HSE06 with independent particles run on Rb2CrO4 in Pnma finished: Abbe number on HSE06's bands = 22.5, electronic permittivity by independent particles on HSE06's bands = 3.23, absorption coefficient at 193 nm on HSE06's bands = 49.78 per μm